Computed values

[HSE06 on r²SCAN geometries] low-density amorphous structure of InGaZnO4 at 5.53 grams per cubic centimetre, O atom (bonded to 3 In and 1 Zn; 2.37 Å from the defect) at an O vacancy holding one H (charge +1; as H on metal; the missing O was bonded to 3 In and 1 Ga; nearest metals Ga at 1.9 Å, In at 2.3 Å, In at 2.4 Å, In at 2.5 Å and In at 3.0 Å) (remark: such values missed their lab check; a learned potential made the glass): quadrupole coupling C_Q of ¹⁷O = -1.73 MHz